## Au2In (Cmcm), on the lattice of Li2In
HSE06 results
computed electronic band gap: 0.0 eV

## Cs2TeN2 (R-3m)
PBEsol results
formation energy per atom: -0.6 eV atom⁻¹

## Mg2GeSe4 (I-42m)
r2SCAN results
computed minimum direct band gap: 2.720 eV
expt.: Mg2GeSe4 (orthorhombic, Pnma): band gap = 2.02 eV (single crystal)

## Ti3NbAl2 (P-3m1)
PBEsol results
volume: 16 Å³/atom

## ordered In0.5Ga0.5P (P3m1), under an applied pressure of 0.5 GPa
HSE06@PBE results
computed minimum direct band gap: 1.438 eV
expt.: In0.5Ga0.5P (alloy, F-43m) at ambient pressure: band gap = 1.85 eV (direct)

## HfTiMoNi (P4mm), same cell size and shape as HfTiMoPd
PBEsol results
phonon-limited basal-plane resistivity at 300 K: 27.00 μΩ-cm
phonon-limited electrical resistivity ρc at 300 K: 35.27 μΩ-cm
electron-phonon coupling parameter: 0.508
electron mean free path at 300 K: 4.159 nm

## Ge2BiGaTe5 (Cm)
HSE06 results
electron effective mass: 0.21 m_0

## Cd3Se2Te (C222)
PBEsol results
remark: without LO-TO splitting
highest optical phonon frequency at Γ: 181 cm⁻¹

## L12 VPd3, (111)-plane biaxial strain: +1.6%
SevenNet-0 (machine-learned potential) results
remark: not the ground state
strain energy per atom: 6.433 meV atom⁻¹
average in-plane stress (tensile positive): 4.158 GPa

## Pd2Au7 (P-31m)
r2SCAN results
density of electronic states g(E) within roughly 0.4 eV on either side of the Fermi level: 0.350 states/eV per atom

## In4GeSb2S (I-42m)
r2SCAN results
volume: 31 Å³/atom

## ordered MgS0.5Te0.5 (P3m1), (0001)-plane biaxial strain: +0.75%
PBEsol on HSE06 bands + SOC results
directionally averaged electron mobility at 300 K: 201.8 cm²/Vs
electron mobility at 300 K averaged over directions in the strained plane: 198.7 cm²/Vs
μe at 300 K (⊥ strained plane): 207.9 cm²/Vs
directionally averaged hole mobility at 300 K: 31.57 cm²/Vs
μp (∥ strained plane, avg., 300 K): 46.61 cm²/Vs

## V8Pt (I4/mmm)
PBEsol results
volume: 13 Å³/atom

## NbCu2Al (P63/mmc)
r²SCAN+D3(BJ)-ATM results
density of electronic states g(E) within roughly 0.2 eV on either side of the Fermi level: 0.289 states/eV per atom

## WNi3 (P63/mmc)
PBEsol results
remark: without LO-TO splitting
highest optical phonon frequency at Γ: 271 cm⁻¹

## ordered MgAg2SiSe2.5S1.5 (P1)
HSEsol results
computed electronic band gap: 2.0 eV

## wurtzite GaAs (P63mc), +6.75% shear strain between [0001] and [11-20]
r2SCAN results
lowest Γ-point phonon frequency excluding acoustic modes (imaginary reported as negative): 60.29 cm⁻¹

## TiZrGe (I4/mmm)
vdW-DF-C09 results
remark: doubtful: it includes the strain energy of another functional's geometry
formation energy per atom: -0.5 eV atom⁻¹

## ordered NbSe0.5S1.5 (P-3m1)
r²SCAN+rVV10 results
formation energy per atom: -1.2 eV atom⁻¹

## 2H-WSe2 (P63/mmc), under +4.5% shear between [11-20] and [0001]
PET-OMAD-S+D3(BJ) (machine-learned potential) results
lowest Γ-point phonon frequency excluding acoustic modes (imaginary reported as negative): 23.59 cm⁻¹

## CaMgK2I6 (Pm)
LDA results
computed minimum direct band gap: 2.631 eV

## TaN (P-62m)
r2SCAN results
density of electronic states g(E) within roughly 0.2 eV on either side of the Fermi level: 0.085 states/eV per atom

## Pb6SSe5 (C2/m)
PBEsol results
computed electronic band gap: 0.2 eV

## Y2ZnIn (P4/mmm), +2.4% uniaxial strain along [001]
HSE06 results
remark: without LO-TO splitting
highest optical phonon frequency at Γ: 148 cm⁻¹